Task: estimate the PBEsol ΔSCF on r²SCAN+rVV10 geometries result for a surface W atom (bonded to 10 W, and to S and F of the adsorbate; level with the adsorbate-free surface's top heavy atom) beside reacted SF6 (split into FS (on W) and 5 × F (on W)) on bare W(110) (coverage 0.88 per nm²) (remark: its lab check passed, but had no case like this; other products may be lower).
Answer: Fermi-referenced W 4f7/2 XPS binding energy calibrated to a single measured peak 31.39 eV and W 4f7/2 core-level shift with respect to the substrate line 0.00 eV